| formula | symmetry | functional | remark | result |
|---|---|---|---|---|
| CuPdTa | P-6m2, hexagonal | EAM (force field) | without LO-TO splitting | highest-frequency Γ mode without LO–TO splitting 206 1/cm |
| Hf4CN3 | P4/mmm, tetragonal | mBEEF | - | mean atomic volume 11.5 A^3/atom |